DFT results

We ran DFT (PBE) on RuMoN2 (P3m1, no. 156) and found that its density of states within about 0.2 eV of the Fermi level is 0.671 states/eV per atom. We ran DFT-LDA on Ag3Cu3Sn2 (Pm, no. 6) (+0.75% [010] uniaxial strain) and found that its calculated band gap is 0.00 eV. When KI (P63/mmc, no. 194) (external pressure of 2 GPa) is calculated with DFT (PBE), the change in volume is -12.82 %. When SbTaSe4 (Cmmm, no. 65) is calculated with DFT (PBEsol), the lowest optical phonon at the zone centre (negative if imaginary) is -88.54 cm⁻¹.